Task: estimate the r2SCAN result for NbKCsFrO4 in I-4 (remark: doubtful: the cell and its end members may not have kept one structure).
Answer: FrK2NbO4–FrCs2NbO4 mixing energy (I-42m endmembers as reference) -0.260 meV per atom